Computed values

| compound | system | method | Hirshfeld atomic charge of Xe [e] | least positive fluorine partial atomic charge (Hirshfeld) [e] | most positive fluorine Hirshfeld atomic charge [e] | Hirshfeld spin population ρ_spin(Xe) | lowest Hirshfeld atomic spin density among the F atoms | highest Hirshfeld spin population among the fluorine atoms |
|---|---|---|---|---|---|---|---|---|
| gaseous XeF3 | name: xenon trifluoride | ωB97X-D3(BJ) | 0.71 | -0.26 | -0.19 | 0.29 | 0.03 | 0.66 |